rutile TiO₂ (space group P4₂/mnm), (Ga_Ti–Al_Ti) defect complex, q = -2 by r²SCAN => Ti Bader charge (mean of 2 atoms, 4.4 Å from defect centre) 2.35 e
clean (001)-oriented C54 TiSi₂ surface, surface Ti atom (bonded to 8 Si, and to C of the adsorbate; 0.1 Å below the adsorbate-free surface's top heavy atom) beside intact adsorbed CH2, adsorption density 0.64 nm⁻² by r²SCAN on r²SCAN+rVV10 geometries (remark: the thin slab distorts; the surface is metastable, as it has a lower form) => Ti Bader charge (ground state) 1.21 e, Ti Bader charge (core-hole state, incl. hole charge) 0.81 e